Simulation summary

Within HSE06, Sc$_5$BTe$_4$ in I4/m is found to have a theoretical E$_{gap}$ of 0.00 eV. Ag$_2$Se$_2$O$_7$ in P$\bar{1}$ was studied in r2SCAN, where its compression modulus equals 36 GPa.